Simulation summary

formula & symmetry & theory & remark & H$_{4}$MnO$_{2}$Cl$_{2}$–H$_{4}$MnO$_{2}$Br$_{2}$ mixing energy (C2/m endmembers as reference) [meV per atom] \\
\hline
monoclinic H$_{4}$MnO$_{2}$BrCl & Cm, monoclinic & revTPSS & not the ground state; doubtful: it includes the strain energy of another functional's geometry & 2.583 \\